A free-standing 2D crystal of ordered WSe1.5S0.5 (+0.5% equibiaxial in-plane strain) was studied in GGA-PBEsol, where its hole conductivity effective mass (directional harmonic mean) equals 0.435 m₀, its strain energy Es equals 0.617 meV per atom and its mean in-plane stress (σxx + σyy)/2 (negative in compression) equals 0.789 N/m.